Calculated properties

formula; symmetry; case; theory; remark; result
Cd4AsSe2I; I-42m; Cl substituting for Se, 1 in 8; r²SCAN; -; substitution energy 0.5 eV
hexagonal W2Cr2CN3; No. 187; Mo dopant on a W site (Mo_W), 25% Mo doping; PBEsol; -; density of states within about 0.4 eV of the Fermi level 0.551 states/eV per atom
rhombohedral Mg2Pb2SnS5 (magnesium lead tin sulfide); No. 160; neutral S monovacancy (V_S) (site 5 of 5), 30-atom supercell, elemental reference states; PET-OMat-S (machine-learned potential); -; formation energy 2.6 eV
PtRh3Ni2Al6; I4mm; -; r²SCAN; -; volume 13 Å³ per atom
rhombohedral Cd3HgZnS5 (cadmium mercury zinc sulfide); No. 160; (11-20) facet, 8.1 Å thick film; HSE06; -; electron affinity 4.1 eV
hexagonal TbPtP (terbium platinum phosphide); No. 187; -; vdW-DF2; -; net magnetic moment 1.9 μB per atom
rhombohedral Y-Rh-Au compound Y4Rh2Au; No. 166; -; PET-MAD-S 1.6 (machine-learned potential); without LO-TO splitting; highest zone-center phonon frequency 175 cm⁻¹
tetragonal STO; -; As dopant on an O site (As_O) (6-fold site), on 1 of 24 sublattice sites; MS0; doubtful: it includes the strain energy of another functional's geometry; substitution energy 9.1 eV